Calculated properties

According to r2SCAN-D4//ωB97X-D3(BJ), the reactant complex of the gas-phase ligand exchange Mo(CH2CHCH2)Cp(CO)2 + AlCl3 → MoCpCl(CO)2 + Al(CH2CHCH2)Cl2 (singlet state) (remark: not checked against measurements) has an enthalpy at 298 K with respect to the infinitely separated reactants of -106.3 kJ mol⁻¹.
At the RPBE level, the P interstitial at the Σ3 [1-10](111) symmetrical tilt boundary of bcc W (one P per 0.17 nm² of grain boundary, 0 K tensile test along the boundary normal without Poisson contraction, 30-site bicrystal, smallest width 4.5 Å, boundary separation 14 Å, strain referenced to the pristine bicrystal length, tensile positive) shows a σ_n at ε = 0% of -14.9 GPa, a σ_n at ε = 3% of -1.6 GPa, a σ_n at ε = 6% of 8.2 GPa, a σ_n at ε = 9% of 15.9 GPa, a σ_n at ε = 12% of 21.9 GPa and a σ_n at ε = 15% of 23.3 GPa.
According to ωB97M-V//PBE0-D3(BJ), the gas-phase reaction WCl5(SMe) → WCl5 + SMe (remark: not checked against measurements; unsure, as CCSD(T) disagrees; spin-orbit coupling is treated only roughly) has a bond-breaking enthalpy at 298 K of 110.2 kJ mol⁻¹, a Gibbs free energy of reaction at 298 K and 1 bar of 61 kJ mol⁻¹, a Gibbs free energy of reaction at 500 K and 1 bar of 28 kJ mol⁻¹ and a Gibbs free energy of reaction at 700 K and 1 bar of -5 kJ mol⁻¹.
At the r2SCAN+rVV10 level, a pseudomorphic V film on Fe(100) (remark: this method missed its lab check on wetting; the program warned about an electronic state) shows a ΔE per atom for adding monolayer 3 from unstrained bulk metal of 0.05 eV.
At the ωB97M-V/SMD//B3LYP-D4 with no outer waters level, [Sn(C6H5N3)(H2O)3]²⁺(aq) (distorted seesaw, singlet, ligand bound by 1 ring N, protonated at ring N; ligand, in any protonation state: benzotriazole) shows an intrinsic atomic orbital (IAO) charge of the Sn atom of 1.24 e, an intrinsic atomic orbital charge on the benzotriazole ligand of 0.31 e, an average intrinsic atomic orbital (IAO) charge per coordinated water molecule of 0.15 e and an IAO charge on the most positive H of 0.444 e.
At the HSE06 level, F on O's site next to a vacancy of O in monoclinic HfO2 (P21/c) (on the O site with 3 Hf neighbours at a mean 2.08 Å and the O site with 3 Hf neighbours at a mean 2.08 Å, net spin 1 μB at charge +2 and 0 μB at charge +1, in a metastable form at charge +1) (remark: the pair isn't bound at some charges; such barriers missed their lab check, and real ones can be far lower) shows a classical barrier to electron trapping by the defect in charge state +2, from configuration-coordinate curves of 0.17 eV and a Marcus barrier for electron capture in charge state +2 of 0.12 eV.
According to r2SCAN+rVV10, a (001)-oriented SrMoO3/P4mm-KNbO3/SrMoO3 heterostructure with MoO2-terminated electrodes under short-circuit boundary conditions (17-cation-layer film, KO termination, SrMoO3 (cubic perovskite) strained to the film lattice, abrupt monodomain model) (remark: this method missed its lab check; sensitive to the k-mesh; carriers spilled into the film in r2SCAN+rVV10, so barriers and fields reflect a pinned band edge, not the interface; includes any change in the interface's bonding) has an electron barrier change ΔΦ_n upon polarization switching (away from the electrode minus toward it) of 0.47 eV, a switching-induced shift of the electron injection barrier, extrapolated to a thick film (P away from minus toward the electrode) of 0.57 eV and an effective screening length of the electrodes of 0.067 Å.
At the rev-vdW-DF2 level, adsorbed SiBr2I2 on Si-terminated tetragonal MoSi2(112) (remark: this method missed its lab check on binding energies; an adsorbate has partly split) shows a free energy of adsorption with harmonic vibrational contributions at 200 °C and 10 Pa of -0.57 eV, a free energy of adsorption with harmonic vibrational contributions at 300 °C and 10 Pa of -0.32 eV and a free energy of adsorption with harmonic vibrational contributions at 400 °C and 10 Pa of -0.06 eV.
According to rev-vdW-DF2//r2SCAN+rVV10, the etch step *NH2 + *NH → *N + NH3(g) (NH3 forming from NH2 and a neighbouring NH; once the site has reacted with 3 HF) on bare AlN(10-10) (0.93 nm² cell) (remark: not checked against measurements; other bonds change too; the initial surface may have a lower form) has a reaction energy to the separated products, at the best site found of 2.50 eV.
According to RPBE//rev-vdW-DF2, CHCHC(C(C)(CH))CHCHC adsorbed on Ru(10-11) (remark: the same calculation in rev-vdW-DF2 missed its lab check) has a formation energy (reference species: CH4(g), H2(g)) of 11.14 eV.
According to r2SCAN+rVV10, a cluster of 2 Bi atoms on the 2×1-reconstructed Si(100) surface with one H adsorbed on each dimer atom (lowest-energy non-flat-lying structure) has a r_min(Bi-Bi) within the cluster of 2.66 Å, a shortest interatomic distance to H in the surface of 3.07 Å, an overall charge state of the cluster from Bader charge analysis of 0.06 e, a Σm_Hirshfeld over the cluster atoms (spin only) of 0.1 μB and a cluster/support interaction energy with the isolated cluster kept at its adsorbed geometry (positive for attraction) of 0.30 eV.
According to RPBE ΔSCF on r2SCAN+rVV10 geometries, an F atom (bonded to C) of intact adsorbed CF on clean RuAl(110) (at a coverage of 1.00/nm²) (remark: not checked against measurements; at best metastable, as a reacted form is lower) has a F 1s core-electron binding energy shift (ΔCEBE) relative to F bound to H in an isolated HF molecule once the adsorbate-free substrate's work function is added of -3.75 eV.
According to PBEsol on HSE06 geometries, W substituting for Si (W_{Si}) in 4H-silicon carbide (4H polytype, charge 0, spin 1, on the quasi-cubic site of Si, about C3v symmetry, nucleus: C with 3 Si at 1.87 to 1.88 Å and 1 W at 2.07 Å, 2.07 Å from the atom with the most spin) has an isotropic ¹³C hyperfine coupling constant of -11.8 MHz, a ¹³C anisotropic hyperfine parameter b (A∥ = a + 2b) of -0.20 MHz and a net spin within the atom's Voronoi cell of 0.064 electrons.
At the r2SCAN+rVV10 level, a surface O atom (bonded to H and Si, and to Hf of the adsorbate; donating an H bond to O; 0.1 Å below the adsorbate-free surface's top heavy atom) beside the adsorbed product of the step O-H* + HfI4 → O-HfI3* + HI on hydroxylated α-cristobalite SiO2(101) (single silanols, 4.9 OH/nm²) (at a coverage of 0.61/nm²) (remark: the product may have lower forms) shows a r(O-H) of 0.98 Å, a r(O-Si) of 1.68 Å, a d(O–Hf_ads) of 2.35 Å and a H···acceptor distance of the hydrogen bond donated to O of 2.09 Å.
According to LAK on r2SCAN geometries, an O atom (bonded to 2 In and 1 Zn; to 3 In and 1 Zn without the defect; 2.26 Å from the defect) at an O vacancy (charge 0; the missing O was bonded to 3 In and 1 Ga; nearest metals In at 2.2 Å, Ga at 2.2 Å, In at 2.4 Å, In at 2.8 Å and In at 3.0 Å) in low-density non-crystalline InGaZnO4 (mass density 5.53 g/cm³) (remark: such values missed their lab check; a learned potential made the glass; the sign means little, as η is near 1) has a ¹⁷O quadrupolar coupling constant C_Q of 4.08 MHz.
According to rev-vdW-DF2, the Cu_2 cluster on a 1T-SnS2 monolayer (unreacted with the surface) (remark: the same calculation in r2SCAN+rVV10 missed its lab check; a much lower form may have been missed; the flat form isn't level) has an energy of the heaped or upright form less the flat-lying form of 1.79 eV.